First-principles data

[PET-OMAD-S (machine-learned potential)] rhombohedral Al2B6Ru (No. 166), R-3m ordering, 58% unlike pairs: relative energy taking the R-3m atomic ordering with 67% unlike-species pairs as zero = 22.19 meV/atom